Simulation summary

crystal, space group, case, functional, remark, isotropic hyperfine constant a(²⁵Mg) [MHz], b(²⁵Mg) = (A∥ − a)/2 [MHz]
theta-Al₂O₃, -, "complex formed by magnesium at the aluminum position and silicon at the aluminum position, charge +1, spin 1/2, on the Al site with 4 O at a mean 1.77 Å and the Al site with 6 O at a mean 1.93 Å, about C1 symmetry, nucleus: Mg with 6 O at 1.98 to 2.12 Å, part of the defect, 2.12 Å from the atom with the most spin", HSE06, "HSE06, which gave the structure, may spread the hole too far; the isotropic part lacks core polarization", 1.61, -0.25
MgO, -, "complex formed by scandium at the magnesium position and a vacant magnesium site, charge +1, spin 1, about C2v symmetry, nucleus: Mg with 6 O at 2.06 to 2.12 Å, 2.12 Å from the atom with the most spin", HSE06, "HSE06, which gave the structure, may spread the hole too far; the isotropic part lacks core polarization", 1.87, 0.10
GaN, -, "complex formed by magnesium at the gallium position and a fluorine interstitial, charge -1, spin 1/2, about Cs symmetry, nucleus: Mg with 1 F at 1.85 Å and 3 N at 2.00 to 2.04 Å, part of the defect, 2.88 Å from the atom with the most spin", DD-PBE0 on HSE06 geometries, the isotropic part lacks core polarization, 1.26, -0.21
ferroelectric orthorhombic HfO₂, -, "complex formed by magnesium at the hafnium position and silicon at the hafnium position, charge -1, spin 1/2, about C1 symmetry, nucleus: Mg with 6 O at 2.03 to 2.40 Å, part of the defect, 2.84 Å from the atom with the most spin", PBEsol on HSE06 geometries, this charge is never the stable one; the electron may be partly the host's own; the isotropic part lacks core polarization, 0.49, -0.13
h-BN, P63/mmc, "B on N's site next to Mg on B's site, at the measured lattice, charge +2, spin 1/2, about Cs symmetry, nucleus: Mg with 3 N at 2.15 to 2.18 Å and 1 B at 2.28 Å, part of the defect, 2.28 Å from the atom with the most spin", HSE06, the isotropic part lacks core polarization, -24.9, -0.57
HfZrO₄, Pc, "complex formed by magnesium at the hafnium position and a hydrogen interstitial, polar orthorhombic phase, Hf and Zr in alternate (001) planes, charge 0, spin 1/2, about C1 symmetry, nucleus: Mg with 7 O at 2.06 to 2.36 Å and 1 H at 2.14 Å, part of the defect, 2.1 Å from the atom with the most spin", HSE06, this charge is never the stable one; the isotropic part lacks core polarization, 2.85, -0.25
4H-SiC, P63mc, "Mg on Si's site next to P on C's site, 4H polytype, charge 0, spin 1/2, on the quasi-cubic site of C and the quasi-cubic site of Si, about Cs symmetry, nucleus: Mg with 4 C at 2.03 to 2.53 Å and 1 P at 2.34 Å, part of the defect, 2.13 Å from the atom with the most spin", PBEsol on HSE06 geometries, the isotropic part lacks core polarization, 1.94, -2.42